Q: What does HSE06 on r2SCAN geometries give for an O atom (bonded to 3 Ga at 1.88 to 1.92 Å) in amorphous InGaZnO4 of low density (5.53 g/cm³) (defect-free, quenched sample 7) (remark: such values missed their lab check; a learned potential made the glass)?
A: The NQCC C_Q for ¹⁷O is 5.64 MHz.